With HSE06, we obtain for an O vacancy in a stack of monoclinic HfO2(010) between TiN(001) electrodes (6.9 Å from the electrode's outer plane at interface 1, in the monoclinic HfO2, at a site bonded to 4 Hf, 9.4×10¹³ per cm²) (remark: one site in one model) a charge state adopted at the electrode's Fermi energy of 0.00 e, a Bader electron transfer from the defect to the electrode of 0.00 and a d_min(Hf–Hf) across the vacancy of 3.29 angstrom.